Q: What does HSE06 give for a Ga vacancy near the interface of pseudomorphic Al0.5Ga0.5N on GaN(0001) (3.5 Å into the Al0.5Ga0.5N from interface 2, the N face, (000-1), of GaN against Al0.5Ga0.5N, at a site bonded to 4 N) (remark: one site in one model; the defect moves or rebonds away from this site; this method missed its lab check)?
A: The isotropic hyperfine coupling constant A<sub>iso</sub> of the 14N nucleus with the most spin density, charge state +4 is 28.2 MHz.

Q: What does HSE06 give for N on O's site near the interface of SiO2 on the polar faces of GaN (1.2 Å into the amorphous SiO2 from interface 2, the N face, (000-1), of GaN against SiO2, at a site bonded to 2 Si) (remark: one site in one model; this method missed its lab check)?
A: The isotropic hyperfine coupling constant A<sub>iso</sub> of the 14N nucleus with the most spin density, charge state +2 is 31.2 MHz.

Q: What does HSE06 give for a vacancy on the Ga site near the interface of Si<sub>3</sub>N<sub>4</sub> on both polar surfaces of Al<sub>0.25</sub>Ga<sub>0.75</sub>N (interface 1, metal-polar (0001) surface of Al<sub>0.25</sub>Ga<sub>0.75</sub>N adjoining Si<sub>3</sub>N<sub>4</sub>: site 5.8 Å within Al<sub>0.25</sub>Ga<sub>0.75</sub>N, bonded to 4 N) (remark: one site in one model; this method missed its lab check)?
A: The isotropic hyperfine coupling constant A<sub>iso</sub> of the 14N nucleus with the most spin density, charge state -2 is 38.8 MHz.

Q: What does HSE06 give for substitutional N on an O site near the amorphous Al<sub>2</sub>O<sub>3</sub>/amorphous InGa<sub>3</sub>Zn<sub>2</sub>O<sub>8</sub> interface (layer: amorphous Al<sub>2</sub>O<sub>3</sub>, distance from interface 1: 1.8 Å, bonded atoms: 2 Al + 1 Ga) (remark: one site in one model; this method missed its lab check)?
A: The isotropic hyperfine coupling constant A<sub>iso</sub> of the 14N nucleus with the most spin density, charge state 0 is 27.1 MHz.

Task: estimate the HSE06 result for a NH-decorated O vacancy near the interface of orthorhombic Hf<sub>0.5</sub>Zr<sub>0.5</sub>O<sub>2</sub>(100) on an amorphous Al<sub>2</sub>O<sub>3</sub> layer (at a depth of 0.0 Å in amorphous Al<sub>2</sub>O<sub>3</sub> from interface 1) (remark: one site in one model; the passivant doesn't stay bonded at the defect; this method missed its lab check).
Answer: isotropic hyperfine coupling constant A<sub>iso</sub> of the 14N nucleus with the most spin density, charge state +1 23.8 MHz

Q: What does HSE06 give for O vacancy with added N near the amorphous Al<sub>2</sub>O<sub>3</sub>/amorphous InGaZn<sub>4</sub>O<sub>7</sub> interface (at a depth of 1.0 Å in amorphous InGaZn<sub>4</sub>O<sub>7</sub> from interface 1) (remark: one site in one model; this method missed its lab check)?
A: The isotropic hyperfine coupling constant A<sub>iso</sub> of the 14N nucleus with the most spin density, charge state +4 is 42.5 MHz.

Task: estimate the HSE06 result for N on O's site near the interface of amorphous HfO2 on amorphous In3GaZn2O8 (0.5 Å into the amorphous In3GaZn2O8 from interface 1, at a site bonded to 1 Ga + 1 Hf + 1 Zn) (remark: one site in one model; this method missed its lab check).
Answer: isotropic hyperfine coupling constant A<sub>iso</sub> of the 14N nucleus with the most spin density, charge state +3 25.9 MHz

Task: estimate the HSE06 result for a gallium vacancy near the interface of HfO<sub>2</sub> with the (0001) surface of GaN (GaN side of interface 2, the N-face (000-1) of GaN facing HfO<sub>2</sub>, 4.2 Å in, 4 N neighbours) (remark: one site in one model; this method missed its lab check).
Answer: isotropic hyperfine coupling constant A<sub>iso</sub> of the 14N nucleus with the most spin density, charge state -2 37.2 MHz